DFT results

According to HSE06+D3, HfTiSnSe2S4 [Cm, monoclinic] has an energy of mixing from HfTiSnS6 and HfTiSnSe6 in the Cm structure of -15.08 meV/atom. At the MACE-MPA-0 (machine-learned potential) level, the Hf3AuCu2Zn3(10-10) surface [P-62m, hexagonal] (6.0 Å film) shows a surface energy of 1.79 J/m².